DFT results

With r²SCAN, we obtain for NaHoO2 [R3m] (remark: 4f moments left out) a total magnetic moment per atom of 0.0 μB/atom.
With r²SCAN, we obtain for CaRu2P2 [I4/mmm] a bulk modulus B_0 of 104 GPa.
With r²SCAN, we obtain for La3Si2 [P4/mbm] a highest magnetic moment on any atom of 0.12 μB, a saturation magnetic polarisation J_s of 0.06 T, an absolute DOS spin polarization at E_F of 33 % and an E(lowest non-FM order) − E(FM) of 4 meV per magnetic atom.
Calculations on YBS3 [Pna21] with GGA-PBE yield a total magnetic moment per atom of 0.0 μB/atom.
With GGA-PBE, we obtain for Ta3Nb3Sn2 [R32] a total magnetic moment per atom of 0.0 μB/atom.
With HSE, we obtain for Y3Bi5Se12 [Pm] a theoretical band gap of 1.4 eV.
Calculations on EuMgPb [Pnma] with r²SCAN yield a heat of formation of -0.6 eV per atom.
With r²SCAN, we obtain for LuNi2B2 [C2/c] a bulk modulus B_0 of 179 GPa.
With GGA-PBE, we obtain for NaFeF3 [Cmcm] a heat of formation of -2.2 eV per atom.
Calculations on NaOsWO6 [P21/m] with r2SCAN+rVV10 yield a heat of formation of -1.9 eV per atom.
With r²SCAN, we obtain for RhPS [P213] a r2SCAN high-frequency relative permittivity of 15.60.
Calculations on MnCN2 [Pnma] with r2SCAN+rVV10 yield a total magnetic moment per atom of 0.0 μB/atom.
With GGA-PBE, we obtain for CsAlSbCl7 [Cc] a theoretical minimum direct energy gap of 4.15 eV.
Calculations on Mn4Al5Cr3O16 [P2] with r2SCAN+U yield a heat of formation of -2.8 eV per atom.
With r²SCAN, we obtain for Rb2Fe5O8 [C2] a heat of formation of -1.6 eV per atom.
Calculations on Cs3FeS3 [P-62m] with r²SCAN yield a cell volume per atom of 38 Å³/atom.